Calculated properties

formula  symmetry  system  theory  change in the relaxation volume on pairing [Å³]  largest displacement of a host atom [Å]  Bader charge of Rh [e]  shortest Rh-Cu distance [Å]  displacement of Rh off the lattice site [Å]  Bader charge of O [e]
cubic Cu  #225  interstitial O paired with Rh substituting for Cu, 108-site supercell, 4.06 Å apart, sharing 1 host neighbour, O beside 6 Cu  DFT (r2SCAN)  0.0  0.21  -0.43  2.51  0.05  -1.14